DFT-PBE gives InGaAl4P2As4 [Pmm2] (2/2 SL) a mean In–neighbor distance (4 nearest neighbors) of 2.598 Å.

DFT-PBEsol gives InGaAl2AsP2Sb [Pm] (3 + 3 superlattice) a mean In–neighbor distance (4 nearest neighbors) of 2.604 Å and a mean Ga–neighbor distance (4 nearest neighbors) of 2.481 Å.